| compound | symmetry | theory | result | experimental value |
|---|---|---|---|---|
| NiIn2S4 | Imma | r²SCAN | effective electron mass in the a direction 0.31 m₀; electron effective mass along c 0.37 m₀; conduction-band effective mass along b 0.38 m₀ | - |
| monoclinic As$_{2}$Te$_{3}$ | - | r²SCAN+rVV10 | conduction-band effective mass along b 0.093 m₀; m$_{e}$* (17° from c*) 0.30 m₀; m$_{e}$* at 17° from a 0.67 m₀ | electron mass 0.36 m_e (300 K) |
| CuBS$_{2}$ | P2$_{1}$ | r²SCAN | m$_{e}$* at 10° from a 0.57 m₀; conduction-band effective mass along b 0.88 m₀; m$_{e}$* (10° from c*) 2.9 m₀ | - |
| Gd$_{2}$V$_{2}$O$_{7}$ | P$\bar{1}$ | r²SCAN+U | m$_{e}$* at 12° from a 4.1 m₀; m$_{e}$* (16° from c*) 14 m₀; conduction-band effective mass 9° off the ac-plane normal 25 m₀ | - |
| MnPaAsO6 | P-31c | r²SCAN+U | electron effective mass in the ab plane 13 m₀; electron effective mass along c 43 m₀ | - |
| NaSc3(H2PO3)6(HPO3)2 | P-1 | r²SCAN | m$_{e}$* (9° from [111]) 23 m₀ | - |
| Ag$_{2}$CrF$_{7}$ | C2/c | r²SCAN+U | m$_{e}$* (3° from a*) 3.8 m₀; conduction-band effective mass along b 13 m₀; electron mass 3° off the c-axis 15 m₀ | - |
| SrGa$_{2}$Te$_{4}$ | I422 | r²SCAN+rVV10 | electron effective mass in the ab plane 0.23 m₀; electron effective mass along c 0.21 m₀ | - |
| LiFeV(P$_{2}$O$_{7}$)$_{2}$ | P1 | r²SCAN+U | effective electron mass in the a direction 1.8 m₀ | - |
| C27H27NO4 | P1 | r²SCAN+rVV10 | m$_{e}$* (9° from [1$\bar{1}$0]) 3.5 m₀; electron mass 19° off the c-axis 9.5 m₀; m$_{e}$* (23° from [11$\bar{1}$]) 14 m₀ | - |
| C$_{18}$H$_{30}$N$_{4}$S$_{2}$ | P$\bar{1}$ | r²SCAN+rVV10 | m$_{e}$* (2° from [1$\bar{1}$0]) 0.93 m₀; m$_{e}$* (22° from [110]) 4.3 m₀; m$_{e}$* (2° from c*) 16 m₀ | - |
| Rb$_{2}$GdScS$_{4}$ | P$\bar{3}$m1 | r²SCAN+rVV10 | electron effective mass in the ab plane 0.74 m₀; electron effective mass along c 1.4 m₀ | - |
| C$_{12}$H$_{14}$N$_{2}$O$_{8}$S$_{2}$ | P2$_{1}$/c | r²SCAN+rVV10 | effective electron mass in the a direction 2.0 m₀; conduction-band effective mass along b 30 m₀; electron effective mass along c 32 m₀ | - |
| Ca$_{2}$B$_{5}$O$_{9}$Cl·H$_{2}$O | Cc | r²SCAN | m$_{e}$* (25° from [10$\bar{1}$]) 0.53 m₀; electron effective mass perpendicular to that direction 0.59 m₀ | - |
| Mg$_{4}$ZnSe$_{5}$ | R3m | r²SCAN+rVV10 | electron effective mass in the ab plane 0.17 m₀; electron effective mass along c 0.36 m₀ | - |
| NaCuAl$_{2}$Se$_{4}$ | I$\bar{4}$2m | r²SCAN | electron effective mass in the ab plane 0.20 m₀; electron effective mass along c 0.26 m₀ | - |
| LaGe$_{3}$N$_{5}$ | P2$_{1}$2$_{1}$2$_{1}$ | r²SCAN | electron effective mass along c 0.31 m₀; effective electron mass in the a direction 0.32 m₀; conduction-band effective mass along b 0.33 m₀ | - |
| Pb2Mn3O8 | C2/m | r²SCAN+U+rVV10 | electron mass 13° off the c-axis 1.1 m₀; conduction-band effective mass along b 1.3 m₀; m$_{e}$* (13° from a*) 1.9 m₀ | - |
| orthorhombic metaboric acid (H$_{3}$B$_{3}$O$_{6}$) | - | r²SCAN+rVV10 | conduction-band effective mass along b 0.49 m₀; electron effective mass along c 0.63 m₀; effective electron mass in the a direction 0.64 m₀ | - |
| Tl$_{9}$CeTe$_{6}$ | I4/m | r²SCAN+rVV10 | electron effective mass in the ab plane 0.27 m₀; electron effective mass along c 0.16 m₀ | - |
| CuP15 | P-1 | r²SCAN+rVV10 | m$_{e}$* (17° from [110]) 0.91 m₀; m$_{e}$* (20° from [1$\bar{1}$0]) 1.2 m₀; electron mass 2° off the c-axis 1.4 m₀ | - |
| Ag2CuVTe4 | P-42m | r²SCAN+rVV10 | electron effective mass in the ab plane 3.8 m₀; electron effective mass along c 2.0 m₀ | - |
| Tl2UF8 | I4/mmm | r²SCAN | electron effective mass in the ab plane 47 m₀; electron effective mass along c 24 m₀ | - |
| wolframite-type GaNbO$_{4}$ | - | r²SCAN | m$_{e}$* (18° from c*) 0.70 m₀; conduction-band effective mass along b 1.7 m₀; m$_{e}$* at 18° from a 2.0 m₀ | - |
| Ca$_{6}$EuO(PO$_{4}$)$_{4}$ | R$\bar{3}$m | r²SCAN | electron effective mass in the ab plane 0.67 m₀; electron effective mass along c 0.56 m₀ | - |
| KIF4 | I4/mcm | r²SCAN | electron effective mass in the ab plane 1.0 m₀; electron effective mass along c 1.1 m₀ | - |
| TbSb$_{2}$O$_{4}$Cl | P4/mmm | r²SCAN | electron effective mass in the ab plane 0.27 m₀; electron effective mass along c 0.38 m₀ | - |
| LaGdV$_{2}$O$_{8}$ | I$\bar{4}$m2 | r²SCAN | electron effective mass in the ab plane 1.4 m₀; electron effective mass along c 1.0 m₀ | - |
| ZnFeRhO$_{4}$ | Imma | r²SCAN+U | effective electron mass in the a direction 1.1 m₀ | - |
| Pm$_{4}$N$_{2}$S$_{3}$ | C2/m | r²SCAN | conduction-band effective mass along b 0.46 m₀; m$_{e}$* at 8° from a 2.1 m₀; m$_{e}$* (8° from c*) 6.4 m₀ | - |
| double perovskite Ca$_{2}$MgIrO$_{6}$ | - | r²SCAN | m$_{e}$* (11° from c*) 0.89 m₀; conduction-band effective mass along b 1.6 m₀; m$_{e}$* at 11° from a 1.8 m₀ | - |
| RbK(O2)3 | C2/m | r²SCAN | conduction-band effective mass along b 4.6 m₀; electron effective mass along c 6.1 m₀ | - |